Computed values

hybrid DFT (HSE06) run on intermetallic Ta₂W₃Mo₃ in No. 25, neutral O interstitial (Oᵢ), pure-element reservoirs, 32-atom supercell (remark: doubtful: it includes the strain energy of another functional's geometry) finished: formation energy E_f = -0.70 eV
SevenNet-0+D3(BJ) (machine-learned potential) run on cadmium zinc oxide CdZn₂O₃ in No. 6, neutral O vacancy (VO) (site 1 of 6), pure-element reservoirs, 24-atom supercell finished: formation energy E_f = 3.19 eV
r2SCAN+SOC run on Ti6Ga2N in P4/mmm, neutral Ga-on-Ti antisite (14-fold site), 36-atom cell, from the pure elements finished: formation energy E_f = 2.50 eV
hybrid DFT (HSE06) run on intermetallic RhPdCuIn in No. 216, neutral Pd vacancy (VPd), pure-element reservoirs, 32-atom supercell (remark: doubtful: it includes the strain energy of another functional's geometry) finished: formation energy E_f = 1.62 eV
r2SCAN+D4+SOC run on Cd₄SSe₂Te in No. 38, neutral interstitial Te (Teᵢ), pure-element reservoirs, 32-atom supercell (remark: doubtful: it includes the strain energy of another functional's geometry) finished: formation energy E_f = 1.58 eV
hybrid DFT (HSE06) run on CdHg₄S₂Se₃ in No. 44, neutral Cd antisite on the Hg site (CdHg) (site 2 of 4), pure-element reservoirs, 30-atom supercell (remark: doubtful: it includes the strain energy of another functional's geometry) finished: formation energy E_f = -1.07 eV
hybrid DFT (HSE06) run on In₇PAs₄Sb₂ in No. 1, neutral interstitial As (Asᵢ), pure-element reservoirs, 28-atom supercell (remark: doubtful: it includes the strain energy of another functional's geometry) finished: formation energy E_f = 3.03 eV
SevenNet-0 (machine-learned potential) run on AuSb₂F₁₂ in No. 2, neutral H interstitial (Hᵢ), pure-element reservoirs, 30-atom supercell (remark: doubtful: it includes the strain energy of another functional's geometry) finished: formation energy E_f = -1.45 eV
r2SCAN+rVV10 run on PdO₂F₂ in No. 2, neutral O vacancy (VO) (site 1 of 2), pure-element reservoirs, 30-atom supercell finished: formation energy E_f = 0.98 eV
MACE-MPA-0 (machine-learned potential) run on Hf₂Mo₄CN₅ in No. 5, neutral Hf vacancy (VHf), pure-element reservoirs, 36-atom supercell finished: formation energy E_f = 3.24 eV
TM run on Ga₅AlN₅P in No. 8, neutral P antisite on the N site (PN) (site 5 of 5), pure-element reservoirs, 36-atom supercell (remark: doubtful: it includes the strain energy of another functional's geometry) finished: formation energy E_f = 2.23 eV
r2SCAN+rVV10 run on hafnium tungsten iridium oxide Hf₂WIrO₈ in No. 35, neutral Hf vacancy (VHf) (site 2 of 2), pure-element reservoirs, 24-atom supercell (remark: doubtful: it includes the strain energy of another functional's geometry) finished: formation energy E_f = 8.80 eV